First-principles data

HSE06 ΔSCF on r2SCAN+rVV10 geometries gives a surface Ti atom (bonded to 5 O, and to I of the adsorbate; 1.6 Å below the adsorbate-free surface's top heavy atom; one of 3 alike) beside intact adsorbed HfI4 on surface-hydroxylated anatase TiO2(001) (4.7 OH_t/nm²) (coverage 0.78 per nm²) (remark: its lab check passed, but had no case like this; the real surface's full reconstruction is left out; less sure, as electrons probably drifted into a level that the hole pulls down; less sure for a transition metal in a compound) a XPS chemical shift of Ti 2p3/2 from the substrate component of -0.46 eV.